Simulation summary

| Compound | Symmetry | Case | Theory | Remark | Result |
|---|---|---|---|---|---|
| amorphous Ga$_{2}$O$_{3}$ | - | O atom (bonded to 3 Ga at 1.80 to 1.96 Å), quenched structure 8, no defects | HSE06 on r2SCAN geometries | such values missed their lab check; a learned potential made the glass | ¹⁷O quadrupole coupling constant (C_Q) 5.44 MHz |
| antipolar o-ZrO$_{2}$ (001) film (Pbca, freestanding, 6 cation layers thick) | - | clean film indexed on a 10.1 × 5.3 × 5.1 Å cell, 1 Si_Zr per 53 Å² surface supercell, dopants in the outer cation layer | one-shot HSE06 on r2SCAN+rVV10 orbitals and geometries | not checked against measurements; the k-mesh can miss a band edge | ionisation energy at the face closer to the dopants 8.02 eV; ionization potential on the side away from the dopants 7.74 eV; electron affinity of the surface near the dopants 2.95 eV; electron affinity (E$_{vac}$ − E$_{C}$), far face 2.66 eV; calculated band gap (counting any surface states) 5.1 eV |
| amorphous SiO$_{2}$ with one OH group per six Si atoms (Si$_{36}$O$_{75}$H$_{6}$ model) | - | reaction Si-O + HBr → Si-Br + H-O of one molecule with one Si-O bond, one site chosen for a low-lying TS, d(Si–O) = 1.63 Å, ∠Si–O–Si = 136°, 4 O on the attacked Si, 2 Si on the leaving O | rev-vdW-DF2 on r2SCAN+rVV10 geometries | not checked against measurements; the glass is a bond-switching model | energy of the pre-reaction complex relative to the gas-phase molecule and the bare glass -0.15 eV |
| Si | Fd-3m | Au on Si's site at the Frank partial of vacancy type, Burgers vector 1/3⟨111⟩, line along ⟨110⟩, fault plane (111), core structure: 5/7 ring, with every atom fourfold, one defect per 15.4 Å of line | r²SCAN | this method missed its lab check | defect–dislocation binding energy at midgap E$_{F}$, q = -1 at the core and q = 0 in the bulk, positive for attraction 2.20 eV; defect–dislocation interaction energy at defect charge q = 0, with attraction counted as positive 2.05 eV; defect–dislocation interaction energy at defect charge q = -1, with attraction counted as positive 2.31 eV |
| N diffusion along the coincidence interface of Ir(111) with N-terminated WC-type TaN(0001) | - | periodic interface cell with 16:13 surface cells, 13.9° between the lattices, TaN strain 2.7% × 2.7% | PBEsol | the same calculation in r2SCAN missed its lab check; an idealized interface; some host atoms leave their sites in the lowest form | interstitial N migration energy along [$\bar{1}$01] 1.19 eV; interstitial N migration energy along [1$\bar{2}$1] 1.19 eV |
| Ti | P63/mmc | free-standing 5.1 nm thick (0001) film, 22 atomic layers, 300 K, current along [1-100] | PBEsol on rescaled r2SCAN geometries | not checked against measurements; functionals differ widely on its moments | ballistic electrical conductance per unit transverse length 44.1 G₀/nm; Sharvin conductance per unit cross section G$_{Sh}$/A 0.678 ×10¹⁵ S/m²; (G$_{bal}$/A)/(G$_{bal}$/A)_bulk 1.07; fraction of bulk conductivity at the same constant scattering time 0.939; proportion of the ballistic conductance G$_{bal}$ in the spin channel with the higher transmission 50 % |
| parallel bilayer of CdCl2 on GaSe in AbbA AbC stacking | - | bottom-up stacking notation, uppercase anions, strained into a commensurate 1×1 cell | HSE06-D3(BJ) on r2SCAN+rVV10 geometries | not checked against measurements; sensitive to the layer spacing, which this method didn't relax | energy difference from the AbbA BcA-stacked bilayer 79.96 meV per unit cell |
| NiSi$_{2}$ | Fm$\bar{3}$m, no. 225 | In-for-Ni substitution (In$_\text{Ni}$), rich limits from the elemental reference phases or the onset of spontaneous vacancy formation, neglecting secondary compound phases | optB86b-vdW on r2SCAN geometries | not checked against measurements | solution energy of In under Ni-rich conditions, relative to bulk In 4.95 eV; solution energy of In under Si-rich conditions, relative to bulk In 3.97 eV |
| zinc-blende CdTe | F-43m | P on Te's site next to a vacancy of Te, charge +1, atom: Te with 4 Cd at 2.76 to 2.88 Å, 4.7 Å from the defect | r²SCAN | - | ground-state q$_{Bader}$(Te) -0.59 e; shift in the QTAIM atomic charge of Te from its value in the defect-free crystal 0.01 e |
| argutite (GeO$_{2}$) | - | Ag-for-Ge substitution (Ag$_\text{Ge}$), charge -1, spin 1, about D2h symmetry, nucleus: O with 3 Ge at 1.86 to 1.90 Å, 4.38 Å from the atom with the most spin, mean of 2 alike | HSE06 | - | ¹⁷O A-tensor eigenvalue of smallest magnitude -5.44 MHz; intermediate-magnitude principal value of the ¹⁷O hyperfine tensor -5.45 MHz; principal component of A(¹⁷O) with the largest absolute value -9.60 MHz; core-polarization contribution to the ¹⁷O isotropic hyperfine coupling constant 0.92 MHz |
| baddeleyite-type HfO$_{2}$ | - | Cu-Sc pair (Cu$_\text{i}$–Sc$_\text{Hf}$), total magnetic moment 0 μB for q = 0 and 1 μB for q = -1, metastable configuration at q = 0 | r²SCAN | one charge is never the lowest (negative U); the host also self-traps holes; such energies were too low in their lab check | E$_{em}$^vert (h⁺ capture, initial q = -1) 3.12 eV |
| Cu | Fm$\bar{3}$m, no. 225 | Bi impurity | r²SCAN | this method missed its lab check on differences between solutes | equilibrium activation enthalpy of vacancy-assisted diffusion, with its most stable site as the zero of energy 1.45 eV |
| near-interface Ga dangling bond backed by three N, SiO$_{2}$ on the polar faces of Al$_{0.25}$Ga$_{0.75}$N | - | 0.6 Å into the Al0.25Ga0.75N from interface 1, the metal face, (0001), of Al0.25Ga0.75N against SiO2, total charge 0, reaction: Ga• + H2 → Ga-H + H | HSE06 | one path at one site in one model; not checked against measurements | reaction energy from isolated reactants to isolated products 1.20 eV |
| bare Ru(0001) | - | band of the skeletal bend at C bonded to O and W (mixed with the skeletal bend at W bonded to four C and four Ru; the higher in wavenumber of 2 such; 2 modes per cell) at the reacting site after the step W(CO)5* → W(CO)4* + CO* (earlier: W(CO)6 dissociates at its bond to CO), 1.0 nm² cell | r2SCAN+rVV10 | the product may have lower forms | assigned motion's contribution to the vibrational band 36 % |
| hafnon (HfO$_{4}$Si) | - | N-N pair (N$_\text{O}$–N$_\text{O}$), charge +1, spin 1/2, about C1 symmetry, nucleus: O with 1 Si at 1.61 Å and 2 Hf at 2.13 to 2.30 Å, 2.83 Å from the atom with the most spin | r2SCAN on HSE06 geometries | a lower, rearranged state exists; the sign means little, as η is near 1 | e²qQ/h for ¹⁷O -2.65 MHz |
| gas-phase protolysis Ni(acac)2 + (CH3)3CNH2 → Ni((CH3)3CNH)(acac) + Hacac | - | Hacac: acetylacetone (enol), acac: acetylacetonate | r2SCAN-D4//ωB97X-D3(BJ) | the same calculation in ωB97M-V missed its lab check on transition metals' reaction enthalpies; a ground state's spin is unsure | enthalpy change of the reaction at 298 K 102.3 kJ/mol |
| (001)-oriented polar orthorhombic HfO$_{2}$ (space group Pca2_1) between short-circuited tantalum-terminated TaN(111) electrodes | - | d = 8 cation planes, B1-phase TaN strained to be commensurate with the film, one domain, abrupt junctions, P referred to the cubic fluorite parent phase | r2SCAN+rVV10 | not checked against measurements; an electrode reconstructed | out-of-plane electric field E$_{film}$ (negative if opposed to the polarization P) 4.8 MV/cm |
| monoclinic ZrO2 | P21/c | Al on Zr's site next to a vacancy of O, charge +2, spin 1/2, on the O site with 3 Zr at a mean 2.09 Å, about C1 symmetry, nucleus: O with 3 Zr at 2.02 to 2.23 Å, 2.58 Å from the atom with the most spin | PBEsol on HSE06 geometries | - | isotropic hyperfine interaction with the oxygen-17 nucleus -12.0 MHz; ¹⁷O anisotropic HFCC A$_{aniso}$ (A∥ = A$_{iso}$ + 2A_aniso) -12.7 MHz; e²qQ/h for ¹⁷O -1.44 MHz; N↑ − N↓ in the atom's Voronoi cell 0.080 electrons |
| pristine (0001) facet of alpha-Al$_{2}$O$_{3}$ | - | band of the Mo-O stretch of O bonded to two Al and Mo (mixed with the Al-O stretch of O bonded to two Al and Mo; one mode per cell) at the reacting site after the step MoCl5 → MoCl4* + Cl*, 1.4 nm² supercell | rev-vdW-DF2 | not checked against measurements; the product may have lower forms | IR intensity per cell with the field normal to the surface 83 km/mol |
| the reaction NiCl2* + H* → NiCl* + HCl* on Ni/Si-terminated NiSi(010) (axes b < a < c) | - | - | harmonic transition-state theory on r2SCAN+rVV10//rev-vdW-DF2 | the same calculation in rev-vdW-DF2 missed its lab check on barriers; the surface itself rearranges | lg(k$_{f}$/s⁻¹) at 200 °C, site-normalised, unit coverages -0.7; lg(k$_{f}$/s⁻¹) at 300 °C, site-normalised, unit coverages 1.8; lg(k$_{f}$/s⁻¹) at 400 °C, site-normalised, unit coverages 3.5; log10 of the reverse rate constant in s⁻¹ at 300 °C, per site at unit coverages 10.8 |
| low-density a-InGaZnO$_{4}$ (ρ = 5.24 g/cm³) | - | O atom (neighbours Ga at 1.85 Å (which has 4 O), Ga at 1.93 Å (5 O), Zn at 2.12 Å (4 O), In at 2.25 Å (6 O); 3.6 Å from the defect) at an O vacancy (charge 0; the missing O was bonded to 2 In and 1 Ga; nearest metals In at 1.7 Å, In at 1.8 Å, Ga at 2.2 Å, Ga at 2.9 Å and In at 3.4 Å), broadening of 1 eV, energy axis shifted so the ZnO peak matches experiment | r2SCAN with half a core hole | not checked against measurements; a learned potential made the glass | peak absorption cross section at the oxygen K edge (1st peak out of 3) 0.83 Mb; O K-edge XANES peak height (absolute cross section, 2nd of 3 peaks) 1.10 Mb; oxygen K-edge X-ray absorption cross section at peak 3 of 3 1.04 Mb |
| HfO$_{2}$ in the polar orthorhombic Pca2_1 structure with Y replacing 6.25% and Gd replacing 6.25% of the cations, charge-balanced by vacancies on 3.12% of the O sites | - | cell relaxed to zero stress, single Hf$_{28}$Y$_{2}$Gd$_{2}$O$_{62}$ SQS, all units switched together via the tetragonal structure | r²SCAN | not checked against measurements | ΔE$_{sw}$ (switching barrier) 44.8 meV per formula unit; E$_{reversed}$ − E$_{initial}$ (dopants fixed in place) 37.2 meV per formula unit; P$_{s}$ along c (ΔP/2) 36.9 μC/cm2 |
| O vacancy next to 2 substitutional N on 2 neighboring O sites, near the interface of amorphous HfO$_{2}$ on amorphous In$_{2}$O$_{3}$ | - | 2.4 Å from interface 1 on the amorphous In$_{2}$O$_{3}$ side | r²SCAN | one site in one model; the glass itself may hold the carrier; the defect moves or rebonds away from this site; an unsure charge correction; the same calculation in HSE06 missed its lab check | Fermi level above the amorphous In$_{2}$O$_{3}$ VBM at which charge states +6 and +5 have equal formation energy 0.63 eV |
| amorphous indium gallium oxide with an atomic In:Ga ratio of 2:1 | - | In atom (bonded to 6 O at 2.07 to 2.65 Å), quenched structure 5, no defects | r²SCAN | such values missed their lab check, which had only other elements; a learned potential made the glass | C_Q(¹¹⁵In) 322 MHz; electric-field-gradient (EFG) asymmetry η 0.37 |